DFT results

ωB97M-V//ωB97X-D3(BJ) predicts that the gas-phase dissociative ionization e⁻ + WOF4(NHMe2) → WOF4⁺ + HNMe2 + 2 e⁻ (remark: not checked against measurements) has a thermochemical threshold energy at 0 K of 14.08 eV.
B2GP-PLYP-D3(BJ)//ωB97X-D3(BJ) gives the electron-impact fragmentation of CFClBrI gas into the cation CFClI⁺ and the atomic anion Br⁻ (remark: not checked against measurements) a thermochemical threshold energy at 0 K of 7.05 eV.
r2SCAN-D4//ωB97X-D3(BJ) predicts that the gas-phase EI fragmentation pathway WOCl4(OH2) + e⁻ → WCl4(OH2) + O⁺ + 2e⁻ (remark: not checked against measurements) has a thermochemical threshold energy at 0 K of 19.99 eV.
CCSD(T)//ωB97X-D3(BJ) gives the gas-phase DEA pathway from AgCl(C2H4) to Cl plus an Ag(C2H4)⁻ ion consisting of weakly bound subunits (remark: not checked against measurements) a thermochemical threshold energy at 0 K of 2.89 eV.
ωB97M-V//ωB97X-D3(BJ) gives the gas-phase electron-impact dissociative ionization e + Zn(SiCl3)Cl → ZnCl⁺ + SiCl3 + 2e (remark: not checked against measurements) a thermochemical threshold energy at 0 K of 11.99 eV.
CCSD(T)//ωB97X-D3(BJ) gives the gas-phase dissociative ionization e⁻ + RuMeF3 → RuMeF2 + F⁺ + 2 e⁻ (remark: not checked against measurements; a ground state's spin is unsure) a thermochemical threshold energy at 0 K of 20.53 eV.
PBE0-D3(BJ)//ωB97X-D3(BJ) predicts that the gas-phase dissociative electron attachment e⁻ + MoOCl2 → MoCl2⁻ + O (remark: not checked against measurements) has a thermochemical threshold energy at 0 K of 4.06 eV.
B2GP-PLYP-D3(BJ)//ωB97X-D3(BJ) predicts that the gas-phase dissociative electron attachment e⁻ + HNEt2 → CH3CHNHCH2CH3⁻ + H (parent molecule: diethylamine) (remark: not checked against measurements) has a thermochemical threshold energy at 0 K of 4.21 eV.
CCSD(T)//ωB97X-D3(BJ) gives the gas-phase dissociative ionization e⁻ + P(NMe2)2 → P(NMe2) + NMe2⁺ + 2 e⁻ (remark: not checked against measurements; spin-contaminated; a ground state's spin is unsure; the ion is taken intact, though it has a lower isomer) a thermochemical threshold energy at 0 K of 11.70 eV.
ωB97M-V//ωB97X-D3(BJ) gives the gas-phase ion-pair formation e⁻ + AlMe2(OSiMe3) → AlMe(OSiMe3)⁺ (rearranged) + CH3⁻ + e⁻ (remark: not checked against measurements) a thermochemical threshold energy at 0 K of 9.61 eV.
ωB97M-V//ωB97X-D3(BJ) predicts that dissociative ionization of gas-phase CHF2CF2CHF2 by electron impact to give CHF2CF2CF2⁺ + H + 2e⁻ (parent molecule: 1,1,2,2,3,3-hexafluoropropane) has a thermochemical threshold energy at 0 K of 13.12 eV.
ωB97M-V//ωB97X-D3(BJ) predicts that the gas-phase dissociative ionization e⁻ + ZnMe(SMe) → ZnMe⁺ + SMe + 2 e⁻ (remark: not checked against measurements) has a thermochemical threshold energy at 0 K of 10.64 eV.
B2GP-PLYP-D3(BJ)//ωB97X-D3(BJ) predicts that the gas-phase dissociative electron attachment e⁻ + Si(allyl)H3 → SiH3 + allyl⁻ (remark: not checked against measurements) has a thermochemical threshold energy at 0 K of 2.56 eV.
ωB97M-V//ωB97X-D3(BJ) gives the gas-phase dissociative electron attachment e⁻ + GeH3(SiMe3) → GeH3 + SiMe3⁻ (remark: not checked against measurements) a thermochemical threshold energy at 0 K of 2.35 eV.
PBE0-D3(BJ)//ωB97X-D3(BJ) predicts that dissociative electron attachment to gas-phase GeH3Br yielding Br⁻ and GeH3 (remark: not checked against measurements) has a thermochemical threshold energy at 0 K of 0.24 eV.
r2SCAN-D4//ωB97X-D3(BJ) predicts that electron-attachment-induced dissociation of gaseous NBr into Br⁻ and a neutral nitrogen atom (remark: not checked against measurements) has a thermochemical threshold energy at 0 K of -0.91 eV.
ωB97M-V//ωB97X-D3(BJ) gives the Ir⁻ + CO channel in DEA to Ir(CO) in the gas phase (remark: not checked against measurements) a thermochemical threshold energy at 0 K of 1.09 eV.
PBE0-D3(BJ)//ωB97X-D3(BJ) predicts that electron-impact ion-pair formation from gas-phase SiCl2(PH3) producing SiCl2⁻ and PH3⁺ (remark: not checked against measurements) has a thermochemical threshold energy at 0 K of 8.89 eV.
PBE0-D3(BJ)//ωB97X-D3(BJ) predicts that the gas-phase ion-pair formation e⁻ + SiCl(OMe) → Si(OMe)⁺ + Cl⁻ + e⁻ (remark: not checked against measurements) has a thermochemical threshold energy at 0 K of 7.43 eV.
r2SCAN-D4//ωB97X-D3(BJ) predicts that the gas-phase dissociative electron attachment e⁻ + InMe2(OSiH3) → InMe(OSiH3)⁻ + CH3 (remark: not checked against measurements) has a thermochemical threshold energy at 0 K of 0.41 eV.
ωB97M-V//ωB97X-D3(BJ) predicts that the Cl-loss channel forming WF2⁻ in DEA to gaseous WF2Cl (remark: not checked against measurements; a ground state's spin is unsure) has a thermochemical threshold energy at 0 K of 2.87 eV.
CCSD(T)//ωB97X-D3(BJ) gives the gas-phase dissociative electron attachment e⁻ + BHI → BI⁻ + H (remark: not checked against measurements) a thermochemical threshold energy at 0 K of 2.25 eV.
ωB97M-V//ωB97X-D3(BJ) predicts that the gas-phase dissociative ionization e⁻ + GaCl(NEt2) → Ga(NEt2) + Cl⁺ + 2 e⁻ (remark: not checked against measurements) has a thermochemical threshold energy at 0 K of 15.42 eV.
PBE0-D3(BJ)//ωB97X-D3(BJ) predicts that the gas-phase ion-pair formation e⁻ + SnH2(NH3) → SnH2⁻ + NH3⁺ + e⁻ (remark: not checked against measurements) has a thermochemical threshold energy at 0 K of 9.63 eV.
ωB97M-V//ωB97X-D3(BJ) gives the gas-phase dissociative ionization e⁻ + SbH2(OiPr) → SbH2⁺ + OiPr + 2 e⁻ (remark: not checked against measurements) a thermochemical threshold energy at 0 K of 11.35 eV.
PBE0-D3(BJ)//ωB97X-D3(BJ) gives the gas-phase EI fragmentation pathway TiOI + e⁻ → TiI + O⁺ + 2e⁻ (remark: not checked against measurements) a thermochemical threshold energy at 0 K of 20.65 eV.
ωB97M-V//ωB97X-D3(BJ) gives the gas-phase dissociative electron attachment e⁻ + HfCp2Me2 → HfCpMe2 + Cp⁻ (remark: not checked against measurements) a thermochemical threshold energy at 0 K of 2.75 eV.
PBE0-D3(BJ)//ωB97X-D3(BJ) gives the fragmentation of gaseous CoF2(NH2) into CoF2 and NH2⁻ upon electron capture (remark: not checked against measurements) a thermochemical threshold energy at 0 K of 1.12 eV.
CCSD(T)//ωB97X-D3(BJ) predicts that the Cl-loss channel forming Fe(CO)2⁻ in DEA to gaseous FeCl(CO)2 (remark: not checked against measurements; a ground state's spin is unsure) has a thermochemical threshold energy at 0 K of 3.15 eV.
B2GP-PLYP-D3(BJ)//ωB97X-D3(BJ) predicts that the gas-phase dissociative electron attachment e⁻ + Ta(NtBu)(NEtMe)3 → Ta(NtBu)(NEtMe)2⁻ + NEtMe (remark: not checked against measurements) has a thermochemical threshold energy at 0 K of 3.61 eV.
ωB97M-V//ωB97X-D3(BJ) predicts that the gas-phase dissociative electron attachment e⁻ + SiF3(NHtBu) → SiF2(NHtBu) + F⁻ (remark: not checked against measurements) has a thermochemical threshold energy at 0 K of 3.73 eV.
PBE0-D3(BJ)//ωB97X-D3(BJ) predicts that the O-loss channel forming SeOBr⁻ in DEA to gaseous SeO2Br (remark: not checked against measurements; a ground state's spin is unsure) has a thermochemical threshold energy at 0 K of 0.27 eV.